DFT results

We ran r²SCAN on an O vacancy holding one H in amorphous InGaZnO4 (cooled at 270 K/ps) (charge +1, with H bonded to Zn at 1.66 Å, Zn at 1.71 Å, and 2.58 Å from the nearest O) (remark: a learned potential made the glass; this method's wavenumbers just missed their lab check) and found that its ω_max of H (harmonic) is 1508 cm^-1 and its Bader charge on H is -0.45 e.